At the DFT-HSE06 level, In2TeO6 in P321 shows a calculated energy band gap of 3.17 eV.
According to DFT-HSE06, K3OI in Pm-3m has a calculated energy band gap of 2.30 eV.
Experimentally, B2S3 (phase not stated) has a band gap of 3.7 eV. At the DFT-r2SCAN level, B2S3 in Cc shows a calculated energy band gap of 2.42 eV.
According to DFT-HSE06, PtSbAs in P2_13 has a calculated energy band gap of 0.40 eV.